Calculated properties

According to optB88-vdW//rev-vdW-DF2, the reaction AlH3F* + RuF4* → RuHF4* + AlH2F* on Ru(0001) (remark: the same calculation in rev-vdW-DF2 missed its lab check; only an estimate, as no saddle converged) has an activation barrier from reactants adsorbed at infinite separation of 1.71 eV.
According to RPBE//rev-vdW-DF2, the reaction TiCl4* + SiI3* → TiCl3* + SiClI3* on Si-terminated C49-TiSi2(021) (axes a < c < b) (remark: the surface itself rearranges; an adsorbate has partly split; close to its periodic image, so may depend on the cell's size; DFT didn't follow the whole path) has an activation barrier from reactants adsorbed at infinite separation of 0.72 eV.
At the r2SCAN+rVV10//rev-vdW-DF2 level, the reaction BH3* + Cl* → BH2* + HCl* on Rh(111) precovered with 6.0 Cl per nm² (1.01 nm² cell) (remark: the same calculation in rev-vdW-DF2 missed its lab check on clean surfaces' barriers; the barrier may be too high, as the path starts above the reactants' lowest state; the layer rearranges into a higher form than its reference, and a lower one may exist; only an estimate, as no saddle converged; the slab's lower magnetic state isn't used) shows an activation barrier from reactants adsorbed at infinite separation of 1.23 eV and a reverse reaction barrier with respect to separately adsorbed products of 0.90 eV.
According to RPBE//rev-vdW-DF2, the elementary step cyclo[C(CH)CHCHCHCH]* + O* -> cyclo[C(C)CHCHCHCH]* + OH* on the Ir(211) surface has an activation barrier from reactants adsorbed at infinite separation of 1.58 eV.